Compound & Symmetry & Case & Method & Remark & Energy of substitution [eV] \\
\hline
AlGa$_{3}$BAs$_{5}$ & Imm2, orthorhombic & Sn substituting for Al, substituted fraction x = 1/5 & r2SCAN+SOC & doubtful: it includes the strain energy of another functional's geometry & 1.9 \\